Computed values

crystal; symmetry; system; method; remark; effective mass of electrons [m_0]
monoclinic ordered In0.375Ga0.5Al0.125P; Pm, no. 6; sheared by +2.25% between the [100] and [010] axes; PBEsol; -; 0.12
monoclinic B2 O9 S2; C2, no. 5; -; HSE06+D3; -; 0.60
trigonal zirconium dioxide; P3121, no. 152; -; PBEsol; -; 0.64
orthorhombic Br1 I1; Cmcm, no. 63; -3% equibiaxial strain in (001); LDA; -; 0.93
rhombohedral K1 N3 O6 Zn1; R3, no. 146; -; PBEsol+U; doubtful; 3.99
monoclinic Ag1 Cu1 Se4 Y2; Pm, no. 6; (001) biaxial strain, ε∥ = +2.4%, ε⊥ = 0; PBEsol; doubtful; 0.20
tetragonal magnesium scandium selenide; I-4, no. 82; -; optPBE-vdW; -; 1.49
orthorhombic As1 Ga5 N2 P2; C2221, no. 20; -; PBEsol; doubtful: it relaxed to a cell whose proportions differ from the given one's by over 8%; 0.08